BiTaC2 (P63mc) by r²SCAN+D3(BJ) → mass density 9.002 g/cm^3, mean NN distance 2.116 angstrom, lattice constant a 3.456 angstrom, lattice parameter c 14.76 angstrom, avg. NN distance at the Ta site (4 neighbors) 2.056 angstrom
MnFe2Pd (P-6m2) by DFT (PBE) (remark: doubtful) → mass density 9.208 g/cm^3, mean NN distance 2.509 angstrom, lattice constant a 2.608 angstrom, lattice parameter c 8.359 angstrom, avg. NN distance at the Pd site (12 neighbors) 2.643 angstrom
YScInN3 (C2/m), C2/m order with 71% unlike pairs by r2SCAN meta-GGA → mass density 6.187 g/cm^3, mean NN distance 2.293 angstrom, lattice constant a 10.44 angstrom, cell parameter along the b axis 4.723 angstrom, lattice parameter c 6.680 angstrom, lattice parameter β (conventional cell) 108.6 °
Ag9InGaBi (P3m1) by DFT (PBE) → mass density 9.778 g/cm^3, mean NN distance 2.929 angstrom, lattice constant a 6.025 angstrom, lattice parameter c 7.371 angstrom, avg. NN distance at the Ga site (12 neighbors) 2.971 angstrom
La2PtO4 (I4/mmm) by DFT (PBE) → mass density 8.251 g/cm^3, mean NN distance 2.089 angstrom, lattice constant a 3.961 angstrom, lattice parameter c 13.77 angstrom, avg. NN distance at the Pt site (4 neighbors) 1.980 angstrom
MgZn2O3 (P3m1), P3m1 order with 17% unlike pairs by DFT (PBE) → mass density 4.571 g/cm^3, mean NN distance 1.997 angstrom, lattice constant a 3.291 angstrom, lattice parameter c 15.73 angstrom
ScHfH4 (R-3m) by DFT (PBEsol) → mass density 7.317 g/cm^3, mean NN distance 2.020 angstrom, lattice constant a 3.310 angstrom, lattice parameter c 16.32 angstrom, avg. NN distance at the Hf site (8 neighbors) 2.022 angstrom
VCr7N8 (P3m1) by DFT (PBEsol) → mass density 6.896 g/cm^3, mean NN distance 1.982 angstrom, lattice constant a 5.360 angstrom, lattice parameter c 5.101 angstrom, avg. NN distance at the Cr site (6 neighbors) 2.005 angstrom; vs lab value: Cr0.875V0.125N (alloy, Pmmn): density 6.2 g/cm³ (5 K, X-ray density, diffractometer data)
LuBi2 (Cmce) by DFT (PBEsol) → mass density 11.59 g/cm^3, mean NN distance 3.137 angstrom, lattice constant a 6.331 angstrom, cell parameter along the b axis 6.247 angstrom, lattice parameter c 17.18 angstrom, avg. NN distance at the Lu site (9 neighbors) 3.265 angstrom
Sr3ZrSn2O9 (P4/mmm) by r2SCAN meta-GGA → mass density 5.924 g/cm^3, mean NN distance 2.206 angstrom, lattice constant a 4.103 angstrom, lattice parameter c 12.25 angstrom, avg. NN distance at the Sn site (6 neighbors) 2.042 angstrom
ScCoH2 (Pmmm) by DFT (PBEsol) → mass density 4.892 g/cm^3, mean NN distance 1.720 angstrom, lattice constant a 2.740 angstrom, cell parameter along the b axis 3.232 angstrom, lattice parameter c 4.059 angstrom, avg. NN distance at the Co site (4 neighbors) 1.635 angstrom
La3Tl (Pm-3m), +2.4% biaxial strain parallel to (001) by r2SCAN meta-GGA → mass density 7.763 g/cm^3, mean NN distance 3.580 angstrom, min. Tl–1NN distance 3.580 angstrom, distance from Tl to its farthest first-shell neighbor 3.670 angstrom, strain along the (001) plane normal -2.713 %